Simulation summary

Q: What does r2SCAN+rVV10 give for kesterite Cu2ZnGeS4 (space group I-4)?
A: The κL along the highest-κ direction at 300 K (r2SCAN, BTE) is 9.24 W/(m·K).